Calculated properties

## ZnSb2S [R3m]
PET-OMAD-S+D3(BJ) (machine-learned potential) results
Voigt–Reuss–Hill shear modulus: 20.09 GPa
E_VRH: 52.27 GPa
elastic modulus C11: 92.05 GPa
elastic modulus C12: 30.90 GPa
elastic modulus C13: 22.37 GPa
elastic modulus C33: 65.51 GPa